[r2SCAN+U] Ni12Fe11TiO32 (R-3m): enthalpy of formation = -1.56 eV per atom
[DFT-r2SCAN] δ-P3N5 (C2/c): crystal density = 4.41 g/cc, energy relative to competing phases = 367 meV per atom, crystal binding energy relative to isolated atoms = 4.32 eV per atom [lab value: P3N5 (phase not stated): density 2.77 g/cm³ (crystal or theoretical maximum density)]
[DFT-HSE06] Ba3B4O8Cl2 (P2/c): calculated bandgap = 5.89 eV
[DFT-r2SCAN] KCuHfS3 (Cmcm): V/N = 21.2 Å^3/atom